First-principles data

Calculations on a tetragonal BaHI(001)/cubic Si(111) heterostructure with r²SCAN+rVV10 with HSE06 band edges yield an Ev(BaHI) - Ev(Si) of -1.53 eV and an Ec(BaHI) - Ec(Si) of 0.850 eV.